Calculated properties

HISS predicts that PtIr3Al4 [Im-3m, #229] has a density of states within about 0.2 eV of the Fermi level of 0.275 states/eV per atom.
DFT-PBEsol gives La2Pd4Al3Si [P-4m2] (+2.4% biaxial strain in the (100) plane, other dimensions held) (remark: doubtful) a density of states within about 0.2 eV of the Fermi level of 0.644 states/eV per atom.
DFT-PBEsol gives Ba2C2Cl [C2/c] a density of states within about 0.2 eV of the Fermi level of 0.359 states/eV per atom.
DFT-r2SCAN gives Fe4CoPd3 [P4/mmm] a density of states within about 0.2 eV of the Fermi level of 0.574 states/eV per atom, a spin polarisation near the Fermi level of -58.35 % and a largest spin moment on one atom of 3.301 μB.
mBEEF predicts that TiVMo2O6 [R3, #146] (+2% axial strain in the [0001] direction) has a density of states within about 0.2 eV of the Fermi level of 0.272 states/eV per atom and a largest spin moment on one atom of 1.707 μB.
AM05 predicts that LaZnGa3 [I-4m2] has a density of states within about 0.2 eV of the Fermi level of 0.282 states/eV per atom.
N12 predicts that Pd4InSn2Sb [Pmm2, #25] has a density of states within about 0.2 eV of the Fermi level of 0.392 states/eV per atom.
HLE17 predicts that BaLuFe2O5 [P4/mmm, #123] has a density of states within about 0.2 eV of the Fermi level of 0.178 states/eV per atom, a spin polarisation near the Fermi level of -50.69 % and a largest spin moment on one atom of 3.754 μB.
DFT (LDA) gives TaC [P-62m, #189] a density of states within about 0.2 eV of the Fermi level of 0.685 states/eV per atom.
TM gives PbWS2Se2 [P-3m1, #164] a density of states within about 0.2 eV of the Fermi level of 0.368 states/eV per atom.
r²SCAN-L predicts that HfTiCSi [Pm] (+3% biaxial strain in the (100) plane) has a density of states within about 0.2 eV of the Fermi level of 0.413 states/eV per atom.
DFT-r2SCAN predicts that PtAgCuAl [Pmmm] (+1.6% biaxial strain in the (001) plane) has a density of states within about 0.2 eV of the Fermi level of 0.346 states/eV per atom, a mean Fermi velocity of 7.665 10⁵ m/s, an energy relative to the unstrained cell of 5.090 meV/atom and a mean in-plane stress, positive in tension of 3.476 GPa.
DFT-PBEsol predicts that ErCu2As2 [P-3m1] (on the lattice of UCu2As2) has a density of states within about 0.2 eV of the Fermi level of 1.492 states/eV per atom, a spin polarisation near the Fermi level of -65.47 % and a largest spin moment on one atom of 2.601 μB.
DFT-PBEsol gives Ti2Nb2AgCu5 [P4mm, #99] a density of states within about 0.2 eV of the Fermi level of 0.745 states/eV per atom, a spin polarisation near the Fermi level of -1.26 % and a largest spin moment on one atom of 0.186 μB.
DFT-r2SCAN gives Hf6NiGa2 [P-62m] (-0.5% uniaxial strain along [0001]) a density of states within about 0.2 eV of the Fermi level of 0.918 states/eV per atom and a uniaxial stress, positive in tension of -0.895 GPa.
r²SCAN+rVV10+SOC predicts that NbPtS3Se [P3m1, #156] has a density of states within about 0.2 eV of the Fermi level of 0.381 states/eV per atom.
DFT-PBEsol predicts that Gd6CoTe2 [P-62m] (-3% uniaxial strain along [0001], other dimensions held) has a density of states within about 0.2 eV of the Fermi level of 1.144 states/eV per atom, a spin polarisation near the Fermi level of -16.17 %, a largest spin moment on one atom of 6.922 μB, an energy relative to the unstrained cell of 8.035 meV/atom and a uniaxial stress, positive in tension of -3.328 GPa.
DFT-PBEsol predicts that La3Pd2Ge4 [C2/m, #12] (-1% axial strain in the [010] direction) has a density of states within about 0.2 eV of the Fermi level of 0.547 states/eV per atom, an energy relative to the unstrained cell of 0.717 meV/atom and a uniaxial stress, positive in tension of -0.942 GPa.
r²SCAN-L predicts that CrCo2 [Cmcm, #63] (ε_biax = +1% in the (001) plane) has a density of states within about 0.2 eV of the Fermi level of 1.157 states/eV per atom.
r²SCAN+rVV10+SOC gives Ta7Ni [Im-3m] a density of states within about 0.2 eV of the Fermi level of 1.020 states/eV per atom.
DFT-PBEsol gives ZrTe [P-6m2, #187] a density of states within about 0.2 eV of the Fermi level of 0.142 states/eV per atom, a shear modulus (Hill average) of 62.80 GPa, a Young's modulus (Hill average) of 157.2 GPa, an elastic constant C11 of 144.4 GPa, an elastic constant C12 of 63.03 GPa and an elastic constant C13 of 89.39 GPa.
WC gives cubic perovskite SrTaO3 [Pm-3m, #221] a density of states within about 0.2 eV of the Fermi level of 0.228 states/eV per atom.
r²SCAN+rVV10 predicts that VPdTe4 [Cm, #8] has a density of states within about 0.2 eV of the Fermi level of 0.410 states/eV per atom, a spin polarisation near the Fermi level of 7.91 % and a largest spin moment on one atom of 1.465 μB.
r²SCAN+rVV10 predicts that MoSe3 [Cmcm, #63] has a density of states within about 0.2 eV of the Fermi level of 0.469 states/eV per atom.
LAK predicts that Ta2W3 [R-3m, #166] (-1.5% axial strain in the [0001] direction) has a density of states within about 0.2 eV of the Fermi level of 0.549 states/eV per atom.
AM05 predicts that CrCo2B4 [Immm] has a density of states within about 0.2 eV of the Fermi level of 0.401 states/eV per atom.
DFT (LDA) predicts that CsCl-type RuAl (ε_biax = -1.6% in the (110) plane) has a density of states within about 0.2 eV of the Fermi level of 0.726 states/eV per atom, a mean Fermi velocity of 5.955 10⁵ m/s, an energy relative to the unstrained cell of 9.813 meV/atom and a mean in-plane stress, positive in tension of -7.748 GPa.
DFT-r2SCAN gives NbW2Al6 [C222, #21] (at 6 gigapascals) a density of states within about 0.2 eV of the Fermi level of 0.701 states/eV per atom.
BEEF-vdW predicts that Pt2AgIn4 [R-3m, #166] has a density of states within about 0.2 eV of the Fermi level of 0.445 states/eV per atom.
rev-vdW-DF2 gives ordered AsGaS1.5Te1.5 [R3m, #160] (ε_biax = +0.5% in the (0001) plane) (remark: doubtful: the average over energy may be far from the value at the Fermi level itself, and can even change the other way) a density of states within about 0.2 eV of the Fermi level of 0.181 states/eV per atom.
When CoFe (Pm-3m) is measured, the ordered moment is 2.9 μB (for Fe). LDA+SOC gives alpha′-CoFe a density of states within about 0.2 eV of the Fermi level of 1.006 states/eV per atom, a largest spin moment on one atom of 2.590 μB and a largest orbital moment on one atom, in size of 0.066 μB.
rev-vdW-DF2 predicts that 1T-NbS2 [P-3m1] (-1.5% uniaxial strain along [0001]) has a density of states within about 0.2 eV of the Fermi level of 0.582 states/eV per atom, a mean Fermi velocity of 4.572 10⁵ m/s, an energy relative to the unstrained cell of 1.061 meV/atom and a uniaxial stress, positive in tension of -0.928 GPa.